compound, symmetry, functional, calculated minimum direct band gap [eV], arithmetic mean of the Voigt and Reuss shear moduli [GPa], Hill Young's modulus E_H [GPa], isotropic Poisson ratio (VRH), aggregate compressional wave velocity V_P [km/s], transverse sound velocity v_t of the polycrystalline aggregate [km/s]
I4 Li2 Sr1, C2/m, LC-ωPBE, 9.909, 4.97, 12.96, 0.303, 2.180, 1.159